Simulation summary

## the gas-phase dissociation TiF(NH2) → Ti(NH2) + F
ωB97M-V//ωB97X-D3(BJ) results
remark: not checked against measurements
bond dissociation energy D_0: 6.47 eV